Computed values

Within WC, monoclinic PdNi3Si4 (Pm) (+2.4% uniaxial strain along [001], other dimensions held) is found to have a near-Fermi-level density of states (DOS, window half-width ≈ 0.2 eV) of 0.288 states/eV per atom.
Within rSCAN, hexagonal Ta2W3N5 (P-6m2) (on the lattice of V2W3N5) is found to have a near-Fermi-level density of states (DOS, window half-width ≈ 0.2 eV) of 0.300 states/eV per atom.